(010) monoclinic GaAlS2Se surface [Cm], 11.2 Å thick | r²SCAN | calculated smallest direct gap: 2.342 eV
(010) monoclinic Ga4NP2As surface [Cm], 5.6 Å thick | HSE | calculated smallest direct gap: 1.361 eV